[PBEsol on r2SCAN geometries] an extra Ni atom in hydrogenated amorphous silicon, with 10% H, mean over cells' lowest sites (remark: not checked against measurements; a learned potential made the glass; charge or spin leaves the guest in some cells): (0/−1) defect level above the top of the valence band = 0.96 eV
[r2SCAN] c-silicon, Te–Ge defect pair (TeSi–GeSi), spin magnetic moments of 1 and 0 μB in charge states +1 and 0, respectively (remark: depends on the cell's size; this method missed its lab check): (+1/0) defect level above the top of the valence band = 0.68 eV, (+1/0) defect level below the bottom of the conduction band = 0.10 eV
[r2SCAN] wurtzite AlN (space group P63mc), Mg on Al's site next to S on N's site, in its lowest form at each charge (remark: one charge would lose its carrier to a band; not checked against measurements): (+1/0) defect level above the top of the valence band = -0.10 eV, pressure coefficient of ε(+1/0) − E_V = -2 meV/GPa, pressure coefficient of the energy separation from the (+1/0) level up to the CBM = 44 meV/GPa
[HSE06] InAl3P4 (space group P-43m), Au on Al's site, an ordered alloy (remark: spin-orbit coupling matters here, and is left out; less sure for a partly filled d or f shell; the host's gap may be too narrow): (+1/0) defect level above the top of the valence band = 0.29 eV, (+1/0) defect level below the bottom of the conduction band = 2.12 eV, (0/−1) defect level above the top of the valence band = 0.91 eV, (0/−1) defect level below the bottom of the conduction band = 1.49 eV, (−1/−2) defect level above the top of the valence band = 1.42 eV, (−1/−2) defect level below the bottom of the conduction band = 0.98 eV
[r2SCAN with HSE06 band edges] normal spinel magnesium aluminate, Sb on the Mg site (SbMg) (remark: an unsure finite-size correction; the host's gap may be too narrow): (+3/+2) defect level above the top of the valence band = 2.23 eV, (+3/+2) defect level below the bottom of the conduction band = 4.95 eV
[r2SCAN] ZB gallium arsenide, Si–Cu defect pair (SiAs–CuGa), ground-state configuration in each charge state (remark: the pair may not be bound; one charge would lose its carrier to a band): (−2/−3) defect level above the top of the valence band = 1.13 eV, pressure coefficient of ε(-2/-3) − E_V = 20 meV/GPa, pressure coefficient of the energy separation from the (-2/-3) level up to the CBM = 90 meV/GPa
[r2SCAN] B4 zinc oxide, vacancy–S defect pair (VO–SO), N↑ − N↓ equivalent to 0 μB at q = +2 and 1 μB at q = +1, higher-lying local minimum at q = +1 (remark: one charge is never the lowest (negative U); this method missed its lab check): (+2/+1) defect level above the top of the valence band = 1.00 eV, (+2/+1) defect level below the bottom of the conduction band = 0.26 eV
[DD-RSH-CAM] rhombohedral yttrium oxyfluoride (space group R-3m), Br on the F site (BrF) (remark: the host's gap may be too wide): (+4/+3) defect level above the top of the valence band = 0.75 eV, (+4/+3) defect level below the bottom of the conduction band = 7.77 eV
[DD-PBE0 on r2SCAN geometries] interstitial Ru in amorphous GeSe, cell average, taking the minimum-energy configuration from each cell (remark: not checked against measurements; a learned potential made the glass; charge or spin leaves the guest in some cells; an electronic state is unsure): (+4/+3) defect level above the top of the valence band = 0.04 eV, (+3/+2) defect level above the top of the valence band = 0.05 eV, (0/−1) defect level above the top of the valence band = 0.89 eV
[r2SCAN with HSE06 band edges] ceria (CeO2) (space group Fm-3m), Ir on the Ce site (IrCe) (remark: spin-orbit coupling matters here, and is left out; less sure for a partly filled d or f shell; r2SCAN misplaces the host's 4f levels; a charge may not be stable; the host's gap may be too narrow): (+4/+3) defect level above the top of the valence band = 1.08 eV, (+4/+3) defect level below the bottom of the conduction band = 2.54 eV, (+3/+2) defect level above the top of the valence band = 1.13 eV, (+3/+2) defect level below the bottom of the conduction band = 2.50 eV, (+2/+1) defect level above the top of the valence band = 1.16 eV, (+2/+1) defect level below the bottom of the conduction band = 2.47 eV
[r2SCAN] rutile germanium dioxide (space group P4_2/mnm), Cr on the Ge site (CrGe), spin magnetic moments of 2 and 3 μB in charge states 0 and -1, respectively (remark: this method missed its lab check): (0/−1) defect level above the top of the valence band = 1.12 eV, (0/−1) defect level below the bottom of the conduction band = 1.38 eV
[DD-r2SCAN] monoclinic hafnium oxide, Y–C defect pair (YHf–CO), ground-state configuration in each charge state (remark: not checked against measurements): (+3/+2) defect level above the top of the valence band = 2.94 eV, pressure coefficient of ε(+3/+2) − E_V = -17 meV/GPa, pressure coefficient of the energy separation from the (+3/+2) level up to the CBM = 25 meV/GPa
[HSE06] beta-silicon nitride (space group P6_3/m), P–Hf defect pair (PSi–HfSi), ground-state configuration in each charge state (remark: its two charges lie on unlike sites or axes; not checked against measurements): (−1/−3) defect level above the top of the valence band = 4.63 eV, pressure coefficient of ε(-1/-3) − E_V = 7 meV/GPa, pressure coefficient of the energy separation from the (-1/-3) level up to the CBM = 7 meV/GPa
[HSE06] cristobalite-like germanium diselenide (space group I-42d), Pd in an interstitial position (Pd_i) (remark: a lower state may be missing; less sure for a partly filled d or f shell; the host's gap may be too narrow; this method missed its lab check): (+1/0) defect level above the top of the valence band = 1.12 eV, (+1/0) defect level below the bottom of the conduction band = 1.32 eV
[HSE06] Fe on W's site beside O on Se's site in free-standing monolayer 2H-WSe2 (remark: such values missed their lab check): (0/−1) defect level above the top of the valence band = 1.12 eV, (0/−1) defect level below the bottom of the conduction band = 0.96 eV, ε(0/-1) − E_vac = -4.36 eV, (−1/−2) defect level above the top of the valence band = 2.15 eV, (−1/−2) defect level below the bottom of the conduction band = -0.08 eV, ε(-1/-2) − E_vac = -3.32 eV
[G0W0@r2SCAN + r2SCAN+rVV10 relaxation energies] GaAlSb2 (space group P-4m2), Bi on Al's site, an ordered alloy (remark: spin-orbit coupling matters here, and is left out; a charge may not be stable; not converged with the cell's size; not checked against measurements): (+2/+1) defect level above the top of the valence band = 0.19 eV